Computed values

Within optB88-vdW, V₅Mo (No. 164) is found to have an average DOS within approximately ±0.2 eV of the Fermi level of 1.500 states/eV per atom.
Sr₂MgAl (No. 99) was studied in HISS (remark: doubtful), where its average DOS within approximately ±0.2 eV of the Fermi level equals 0.588 states/eV per atom.
Within HSE, TiNi₅Al₄ (No. 123) (at the lattice parameters of ScNi₅Al₄) is found to have an average DOS within approximately ±0.2 eV of the Fermi level of 0.397 states/eV per atom.
Within LDA, InGa₂BSb₄ (No. 160) is found to have an average DOS within approximately ±0.2 eV of the Fermi level of 0.068 states/eV per atom.
Within MS-PBEl, LaRu2SiAs (I4mm) (at 2 GPa) is found to have an average DOS within approximately ±0.2 eV of the Fermi level of 0.418 states/eV per atom.
ZrVSn (No. 129) was studied in revTPSS, where its average DOS within approximately ±0.2 eV of the Fermi level equals 0.541 states/eV per atom.
YScNb2Ge2 (P4mm) was studied in HSEsol, where its average DOS within approximately ±0.2 eV of the Fermi level equals 0.875 states/eV per atom.
Within PBEsol+D3, Cs₂SrPbBi₂ (No. 115) is found to have an average DOS within approximately ±0.2 eV of the Fermi level of 0.245 states/eV per atom.
Within SCAN+rVV10, TiMoPtCu (No. 47) is found to have an average DOS within approximately ±0.2 eV of the Fermi level of 0.652 states/eV per atom and an average electron speed at the Fermi level of 4.321 10⁵ m/s.
Within GGA-PBEsol, MoNi₅ (No. 65) is found to have an average DOS within approximately ±0.2 eV of the Fermi level of 0.909 states/eV per atom, a Hill shear modulus of 106.9 GPa, a modulus of elasticity (Hill average) of 279.8 GPa, a Poisson's ratio (Voigt–Reuss–Hill average) of 0.309, a speed of sound (longitudinal, polycrystalline) of 6.312 km/s and an isotropic aggregate VS of 3.318 km/s.
La₂Ir₂Cu (No. 71) was studied in SCAN, where its average DOS within approximately ±0.2 eV of the Fermi level equals 0.554 states/eV per atom.
Within LDA (VWN), ytterbium oxide chloride (No. 166) (under 6 GPa pressure) is found to have an average DOS within approximately ±0.2 eV of the Fermi level of 3.611 states/eV per atom.
Ir₂PtNi (No. 119) (biaxial ε∥ = +1.5%, (001) plane) was studied in HSEsol, where its average DOS within approximately ±0.2 eV of the Fermi level equals 0.866 states/eV per atom, its average electron speed at the Fermi level equals 4.450 10⁵ m/s, its strain energy per atom equals 9.907 meV per atom and its mean in-plane stress (negative in compression) equals 7.645 GPa.
AlBNP (Pmm2) (-3% biaxial strain in the (010) plane) was studied in LDA, where its average DOS within approximately ±0.2 eV of the Fermi level equals 0.167 states/eV per atom, its average electron speed at the Fermi level equals 8.523 10⁵ m/s and its mean in-plane stress (negative in compression) equals -5.426 GPa.
Nb₂V₃Fe (No. 166) (biaxial ε∥ = +3%, (0001) plane) was studied in SCAN, where its average DOS within approximately ±0.2 eV of the Fermi level equals 0.792 states/eV per atom.
Within OFR2, TiNbMo₂ (No. 6) is found to have an average DOS within approximately ±0.2 eV of the Fermi level of 1.033 states/eV per atom and an average electron speed at the Fermi level of 3.993 10⁵ m/s.
rock-salt HfN (Fm-3m) (+2.4% uniaxial strain along [111]) was studied in OFR2, where its average DOS within approximately ±0.2 eV of the Fermi level equals 0.302 states/eV per atom, its average electron speed at the Fermi level equals 10.66 10⁵ m/s, its strain energy per atom equals 6.359 meV per atom and its uniaxial normal stress (compression negative) equals 7.583 GPa.
Ga₃Sn (No. 221) was studied in HSE (remark: doubtful), where its average DOS within approximately ±0.2 eV of the Fermi level equals 0.359 states/eV per atom and its average electron speed at the Fermi level equals 12.43 10⁵ m/s.
Within PBEsol+U, BaYB2O6 (R-3) is found to have an average DOS within approximately ±0.2 eV of the Fermi level of 0.851 states/eV per atom.
SrNiSiN (No. 129) was studied in GGA-PBEsol, where its average DOS within approximately ±0.2 eV of the Fermi level equals 0.347 states/eV per atom, its Hill shear modulus equals 52.29 GPa, its modulus of elasticity (Hill average) equals 135.7 GPa, its elastic modulus C11 equals 157.4 GPa, its elastic modulus C12 equals 84.59 GPa and its elastic modulus C13 equals 80.19 GPa.
Within r²SCAN, Ga₂AlN₂P (No. 156) (biaxial ε∥ = -2%, (112̄0) plane) is found to have an average DOS within approximately ±0.2 eV of the Fermi level of 0.045 states/eV per atom, a free-carrier plasma energy averaged over all directions of 1.534 eV, a (ρλ)_avg over directions of 117.0 10⁻¹⁶ Ω m², a strain energy per atom of 10.79 meV per atom and a mean in-plane stress (negative in compression) of -6.457 GPa.
Within LDA, Nb3Co2Mg3 (P-62m) is found to have an average DOS within approximately ±0.2 eV of the Fermi level of 0.762 states/eV per atom.
Within r²SCAN, Ta2CrCo (Fm-3m) is found to have an average DOS within approximately ±0.2 eV of the Fermi level of 0.520 states/eV per atom, an average electron speed at the Fermi level of 3.522 10⁵ m/s, a spin polarisation near the Fermi level of 66.02 % and a maximum local spin moment of 1.395 μB.
BaCaZnCd (No. 216) (at the lattice parameters of BaCaZnIn) was studied in GGA-PBEsol, where its average DOS within approximately ±0.2 eV of the Fermi level equals 0.781 states/eV per atom, its average electron speed at the Fermi level equals 4.024 10⁵ m/s, its free-carrier plasma energy averaged over all directions equals 3.802 eV and its (ρλ)_avg over directions equals 16.88 10⁻¹⁶ Ω m².